Calculated properties

At the PET-OMat-S (machine-learned potential) level, NbNi (P21/m) shows a minimum optical phonon frequency ω$_{min}$ at the Γ point (imaginary modes negative) of 110.5 cm-1.

According to r²SCAN, monoclinic La$_3$SbBiAs (No. 15) has a minimum optical phonon frequency ω$_{min}$ at the Γ point (imaginary modes negative) of 65.47 cm-1.

At the GGA-PBEsol level, orthorhombic tridymite (silica) (No. 20) (ε_[001] = -2%, uniaxial) shows a minimum optical phonon frequency ω$_{min}$ at the Γ point (imaginary modes negative) of 50.23 cm-1.

According to GGA-PBEsol, tetragonal IrRu$_2$Sc$_3$ (No. 123) has a minimum optical phonon frequency ω$_{min}$ at the Γ point (imaginary modes negative) of 83.02 cm-1, a phonon-induced electrical resistivity parallel to the basal plane at 300 K of 5.874 uOhm cm, a phonon-limited resistivity along the c axis at 300 K of 5.475 uOhm cm, a λ$_{ep}$ of 0.243 and a mean free path of electrons at 300 K of 16.39 nm.